Calculated properties

- Ga2AlB3 (P-3): r2SCAN meta-GGA volume per atom 13 Å^3/atom
- Zn₄As₂Se (C2): r2SCAN+rVV10 net spin moment 0.0 μB/atom
- Pd₂AuGaO₅ (C2/m): r2SCAN meta-GGA volume per atom 12 Å^3/atom
- Mg₅VO₆ (R3̄m): r2SCAN meta-GGA net spin moment 0.0 μB/atom
- CsCe(BO₃)(CO₃) (Cc): r2SCAN+rVV10 elastic shear modulus 27 GPa, Young's modulus E 70 GPa
- Cu₂FeGaS₄ (I4̄2m): HSEsol net spin moment 0.0 μB/atom
- Na₄Ba₈IBr₃O₂₄ (Pm3̄m): r2SCAN meta-GGA formation energy per atom -1.7 eV per atom
- Sr₂ZnI₆ (P1̄): r2SCAN+rVV10 volume per atom 41 Å^3/atom